crystal	space group	case	theory	remark	lowest stable charge state q [e]
monoclinic ZrO2	P21/c	Ni on Zr's site	HSE06	a charge may not be stable; this method missed its lab check	-3
tantalum(V) nitride	Cmcm	Fe at the Ta position (FeTa), at the 4c position, 6 × N at ⟨d⟩ = 2.08 Å	r2SCAN with HSE06 band edges	a further charge may be stable; a charge may not be stable; this method missed its lab check	-3
Al7BN8	Cm	Ru on B's site, an ordered alloy	DD-RSH-CAM	-	-2
YAG (Y3Al5O12)	Ia-3d	C on Y's site	HSE06	the carriers may be the host's own; a charge may not be stable; this method missed its lab check	-3
4H-silicon carbide	-	W at the Si position (WSi), lattice site of multiplicity 2 and Wyckoff letter a, bonded to 4 C, bond lengths averaging 1.88 Å	HSE06	a charge may not be stable	-1
AlSb	F-43m	Ta on Al's site	HSE06	a charge may not be stable; a further charge may be stable	-2
InAl7N8	Cm	interstitial Si, an ordered alloy	HSE06	a lower state may be missing; this method missed its lab check	-2
2H-aluminum nitride	-	Sr at the Al position (SrAl)	HSE06	a lower state may be missing; a further charge may be stable; not checked against measurements	-1
silicon-I	-	substitutional Cu (CuSi)	DD-RSH-CAM	a charge may not be stable; this method missed its lab check	-2
2H-molybdenum diselenide	-	Br at the Se position (BrSe)	r2SCAN+rVV10 with HSE06 band edges	a charge may not be stable; this method missed its lab check	-1
arsenic(III) selenide	C2/m	Si interstitial (Si_i)	DD-RSH-CAM	a further charge may be stable; a lower state may be missing; this method missed its lab check	0.00
ordered Sc0.125Al0.875N	Cm	Be at the Al position (BeAl), chemically ordered alloy, 2a site, 4 N neighbors, mean bond length 1.91 Å	HSE06	not checked against measurements	-1